Simulation summary

We ran r2SCAN+U on Ba₂Co(SeO₃)₂Cl₂ in Pnnm and found that its electron density-of-states effective mass is 18 m₀, its effective density of states for electrons at T = 300 K is 2e+21 cm⁻³, its energy difference from the first conduction band to the next with the same spin is 0.00 eV, its m_h* is 17 m₀, its hole density-of-states effective mass is 13 m₀ and its valence-band effective DOS at 300 K is 1.1e+21 cm⁻³.
When Cu₃TaSe₃S in R3m is calculated with r2SCAN meta-GGA, the bulk/shear modulus ratio is 1.56, the longitudinal sound velocity is 3.49 km/s, the transverse sound velocity is 2.05 km/s, the mean sound speed is 2.28 km/s, the Debye temp. is 241 K and the glass limit of κ_lat is 0.53 W/(m·K).
When TiCu6Be6 in Immm is calculated with r2SCAN meta-GGA, the avg. Bader vol. (Ti) is 10.1 Å3, the avg. Bader vol. (Cu) is 17.4 Å3 and the avg. Bader vol. (Be) is 2.9 Å3.
We ran r2SCAN meta-GGA on MnPt₅As in P4/mmm and found that its shear elastic modulus is 73.7 GPa, its Young's modulus is 198 GPa, its Poisson ratio (ν) is 0.34, its volumetric mass density is 16.6 g/cm3, its bulk modulus is 210 GPa and its universal elastic anisotropy index is 0.32.
When ZnGa₂VO₆ in C2/c is calculated with HSE06 hybrid DFT, the calculated bandgap is 2.9 eV.
When PdMo(NH₃)₄O₄ in I4₁/amd is calculated with r2SCAN+rVV10, the electron density-of-states effective mass is 2.0 m₀, the effective density of states for electrons at T = 300 K is 7.3e+19 cm⁻³, the CB1–CB2 separation is 0.00 eV, the hole density-of-states effective mass is 32 m₀, the valence-band effective DOS at 300 K is 4.5e+21 cm⁻³ and the energy separation between the two highest valence bands is 0.00 eV.
We ran r2SCAN meta-GGA on Zr₃Cu₄Al₂ in C2/m and found that its volume-specific absorption cross-section σ_abs/V of a small sphere in H₂O (400–700 nm) is 18 μm²/μm³ and its volume-specific absorption cross-section σ_abs/V of a small sphere in H₂O (700–1350 nm) is 6.1 μm²/μm³.
We ran r2SCAN+rVV10 on CaLaAsS in R3m and found that its energy separation between the two highest valence bands is 0.00 eV.